Simulation summary

compound & symmetry & system & theory & isotropic ¹⁴N hyperfine coupling a [MHz] & axial ¹⁴N hyperfine coupling b (A∥ = a + 2b) [MHz] & quadrupole coupling eQVzz/h of ¹⁴N [MHz] & field-gradient asymmetry η & net spin on the atom (in its Voronoi cell) [electrons] & net s spin on the atom (in its PAW sphere) [electrons] \\
\hline
wurtzite GaN & P63mc & F on N's site next to Fe on Ga's site, charge +1, spin 2, about Cs symmetry, nucleus: N with 3 Ga at 1.91 to 1.94 Å and 1 Fe at 1.95 Å, 1.95 Å from the atom with the most spin & HSE06 & 2.14 & 0.51 & -1.21 & 0.08 & 0.090 & 0.003 \\